DFT results

| crystal | case | method | remark | result |
|---|---|---|---|---|
| [Ga(C4H5O6)(H2O)5]2+ in water | octahedral, singlet, ligand bound by 1 carboxyl O, protonated at alcohol O ×2 and carboxyl O; ligand, in any protonation state: L-tartrate | B3LYP-D4/C-PCM with no outer waters | - | O-H bond length of the most positive H 0.974 Å; zero-point energy 608.4 kJ/mol; coordination number of Ga 6 |
| [Ru(C3H6NO2)(H2O)4]2+ in water | octahedral, doublet, ligand bound by 1 amine N and 1 carboxyl O; ligand, in any protonation state: L-alaninate | B3LYP-D4/C-PCM with no outer waters | - | O-H bond length of the most positive H 0.974 Å; zero-point energy 531.7 kJ/mol; coordination number of Ru 6 |
| [Ga(C2H3N3)(OH)(H2O)4]2+ in water | octahedral, singlet, ligand bound by 1 ring N, protonated at ring N; ligand, in any protonation state: 1,2,3-triazole | B3LYP-D4/C-PCM with no outer waters | - | O-H bond length of the most positive H 0.973 Å; zero-point energy 462.2 kJ/mol; coordination number of Ga 6 |
| aqueous-phase [CoF3(OH)(H2O)2]− | octahedrally coordinated, singlet spin state | B3LYP-D4/C-PCM with no outer waters | a species may have a lower form | O-H bond length of the most positive H 0.974 Å; zero-point energy 184.6 kJ/mol; coordination number of Co 6 |
| [TiF(H2O)5]2+ in water | octahedral, S = 1/2 | B3LYP-D4/C-PCM with no outer waters | - | O-H bond length of the most positive H 0.972 Å; zero-point energy 326.3 kJ/mol; coordination number of Ti 6 |
| [Mg(C4H4O6)(H2O)5](aq) | octahedral, singlet, ligand bound by 1 carboxyl O, protonated at alcohol O ×2; ligand, in any protonation state: L-tartrate | B3LYP-D4/C-PCM with no outer waters | - | O-H bond length of the most positive H 0.970 Å; zero-point energy 564.2 kJ/mol; coordination number of Mg 6 |
| [Ga(H2P2O7)(H2O)4]⁺ cation in water | octahedral, singlet, ligand bound by 2 phosphoryl O, protonated at phosphoryl O ×2; ligand, in any protonation state: pyrophosphate | B3LYP-D4/C-PCM with no outer waters | - | O-H bond length of the most positive H 0.974 Å; zero-point energy 407.7 kJ/mol; coordination number of Ga 6 |
| [Ga(C3H4N2)2(H2O)4]³⁺ in aqueous solution | octahedral, singlet, ligand bound by 2 ring N, protonated at ring N ×2; ligand, in any protonation state: pyrazole | B3LYP-D4/C-PCM with no outer waters | - | O-H bond length of the most positive H 0.974 Å; zero-point energy 653.6 kJ/mol; coordination number of Ga 6 |
| [WO(C3H4O3)(OH)2(H2O)](aq) | distorted octahedral, singlet, ligand bound by 1 alcohol O and 1 carboxyl O; ligand, in any protonation state: L-lactate | B3LYP-D4/C-PCM with no outer waters | - | O-H bond length of the most positive H 0.971 Å; zero-point energy 335.8 kJ/mol; coordination number of W 6 |
| aqueous [Pd(NH3)2(OH)(H2O)]⁺ | square planar, singlet | B3LYP-D4/C-PCM with no outer waters | - | O-H bond length of the most positive H 0.973 Å; zero-point energy 306.0 kJ/mol; coordination number of Pd 4 |
| aqueous-phase [ZnCl3(H2O)]− | tetrahedral geometry, singlet state | B3LYP-D4/C-PCM with no outer waters | - | O-H bond length of the most positive H 0.972 Å; zero-point energy 71.8 kJ/mol; coordination number of Zn 4 |
| [Ni(HO2)(H2O)5]⁺ cation in water | octahedral, triplet, ligand bound by 1 O, protonated at O; ligand, in any protonation state: peroxide | B3LYP-D4/C-PCM with no outer waters | - | O-H bond length of the most positive H 0.971 Å; zero-point energy 368.1 kJ/mol; coordination number of Ni 6 |
| [Ta(C2H2O3)(OH)3(H2O)](aq) | distorted octahedral, singlet, ligand bound by 1 alcohol O and 1 carboxyl O; ligand, in any protonation state: glycolate | B3LYP-D4/C-PCM with no outer waters | - | O-H bond length of the most positive H 0.972 Å; zero-point energy 282.2 kJ/mol; coordination number of Ta 6 |
| [Cu(C3H3NS)(H2O)3]⁺ cation in water | distorted tetrahedral, singlet, ligand bound by 1 ring N; ligand, in any protonation state: thiazole | B3LYP-D4/C-PCM with no outer waters | - | O-H bond length of the most positive H 0.970 Å; zero-point energy 334.9 kJ/mol; coordination number of Cu 4 |
| [YCl2(OH)(H2O)4](aq) | pentagonal bipyramidal, S = 0 | B3LYP-D4/C-PCM with no outer waters | - | O-H bond length of the most positive H 0.971 Å; zero-point energy 285.6 kJ/mol; coordination number of Y 7 |
| [Ru(C4H3O6)(H2O)3](aq) | octahedral, doublet, ligand bound by 1 alcohol O and 2 carboxyl O, protonated at alcohol O; ligand, in any protonation state: L-tartrate | B3LYP-D4/C-PCM with no outer waters | - | O-H bond length of the most positive H 0.972 Å; zero-point energy 412.0 kJ/mol; coordination number of Ru 6 |
| [Ta(OH)4(H2O)2]⁺ cation in water | six-coordinate, distorted octahedral, singlet spin state | B3LYP-D4/C-PCM with no outer waters | - | O-H bond length of the most positive H 0.972 Å; zero-point energy 262.7 kJ/mol; coordination number of Ta 6 |
| [Fe(C4H5NO2)(OH)(H2O)4]2+ in water | octahedral, sextet, ligand bound by 1 carbonyl O, protonated at amide N; ligand, in any protonation state: succinimidate | B3LYP-D4/C-PCM with no outer waters | - | O-H bond length of the most positive H 0.972 Å; zero-point energy 535.0 kJ/mol; coordination number of Fe 6 |
| [Ce(C3H3O4)(H2O)7]2+ in water | capped square antiprismatic, doublet, ligand bound by 2 carboxyl O, protonated at carboxyl O; ligand, in any protonation state: malonate | B3LYP-D4/C-PCM with no outer waters | - | O-H bond length of the most positive H 0.971 Å; zero-point energy 609.3 kJ/mol; coordination number of Ce 9 |
| [In(H2PO4)(H2O)5]2+ in water | octahedral, singlet, ligand bound by 1 phosphoryl O, protonated at phosphoryl O ×2; ligand, in any protonation state: phosphate | B3LYP-D4/C-PCM with no outer waters | - | O-H bond length of the most positive H 0.974 Å; zero-point energy 429.1 kJ/mol; coordination number of In 6 |
| [TeCl3(OH)(H2O)](aq) | singlet complex with a distorted square-pyramidal structure | B3LYP-D4/C-PCM with no outer waters | - | O-H bond length of the most positive H 0.974 Å; zero-point energy 106.3 kJ/mol; coordination number of Te 5 |
| [Ba(HPO4)(H2O)8](aq) | capped square antiprismatic, singlet, ligand bound by 1 phosphoryl O, protonated at phosphoryl O; ligand, in any protonation state: phosphate | B3LYP-D4/C-PCM with no outer waters | - | O-H bond length of the most positive H 0.970 Å; zero-point energy 564.0 kJ/mol; coordination number of Ba 9 |
| [Hf(C2O4)(H2O)6]2+ in water | square antiprismatic, singlet, ligand bound by 2 carboxyl O; ligand, in any protonation state: oxalate | B3LYP-D4/C-PCM with no outer waters | - | O-H bond length of the most positive H 0.972 Å; zero-point energy 460.5 kJ/mol; coordination number of Hf 8 |
| [LaF(H2O)8]2+ in water | capped square antiprismatic, singlet | B3LYP-D4/C-PCM with no outer waters | - | O-H bond length of the most positive H 0.970 Å; zero-point energy 496.2 kJ/mol; coordination number of La 9 |